a single Cu adatom at a close-packed step of Cu(100)
functional: r2SCAN+rVV10
adsorption energy difference between the foot of the step and the terrace (step minus terrace, negative if the step is favored): -0.466 eV

isolated Mo adatom on Ir(111) at an A step (square microfacet)
functional: DFT (PBEsol)
adsorption energy difference between the foot of the step and the terrace (step minus terrace, negative if the step is favored): -1.569 eV